Calculated properties

hybrid DFT (HSE06) predicts that C_i near SiO2/4H-SiC on the polar (0001) and (0001̄) faces (model 3) (0.6 Å into the amorphous SiO2 from interface 2, the C face, (000-1), of 4H-SiC against SiO2, bonded to 1 C + 1 O at charge +2, bonded to 1 C + 1 H + 2 Si at charge -2) (remark: one site in one model; shallow levels aren't counted; includes a wider rearrangement of the stack; the defect moves or rebonds away from this site) has a stable charge state at the VBM of 4H-SiC of 2 e and a thermodynamically stable charge state with the Fermi level at the 4H-SiC CBM of -1 e.